Calculated properties

According to r2SCAN+rVV10, the band of the bend of SiH bonded to three Si (2 modes per cell) at the reacting site before the step N-H* + Hf(NEtMe)4 → N-Hf(NEtMe)3* + HNEtMe on NH₂/H-terminated Si(100)-(2×1) (one of each per dimer, all NH₂ on the same side of the dimer row) (1.2 nm² cell) has a harmonic vibrational frequency of the band's lowest mode of 609 1/cm and a ν̃_harm of the band's highest-wavenumber component of 623 1/cm.

At the r2SCAN+rVV10 level, the band of the umbrella of CH3 bonded to Al (4 modes per cell) at the reacting site after the step O-SiMe3* + Al2Me6 → O-Al2Me5* + SiMe4 (earlier: SiMe3(NMe2) binds at O-H and loses NMe2 as HNMe2) on (101)-oriented alpha-cristobalite SiO₂ with 4.9 Q3 Si-OH surface sites per nm² (1.6 nm² cell) (remark: such values missed their lab check in r2SCAN+rVV10; the product may have lower forms) shows a harmonic vibrational frequency of the band's lowest mode of 1187 1/cm, a ν̃_harm of the band's highest-wavenumber component of 1221 1/cm, a harmonic infrared absorption frequency for surface-normal polarisation of 1217 1/cm and an ω_harm (E ∥ surface) of 1195 1/cm.

At the r2SCAN+rVV10 level, the band of the skeletal bend at CH bonded to two C and Ru (mixed with the antisymmetric Ru-C stretch of CH bonded to two C and Ru; 2 modes per cell) at the reacting site after the step RuCp2 → Ru(C5H5)* + C5H5* on iridium(111) carrying a quarter monolayer of oxygen in fcc hollows, (2×2) (1.0 nm² cell) (remark: such values missed their lab check in r2SCAN+rVV10; the product may have lower forms) shows a harmonic vibrational frequency of the band's lowest mode of 583 1/cm and a ν̃_harm of the band's highest-wavenumber component of 592 1/cm.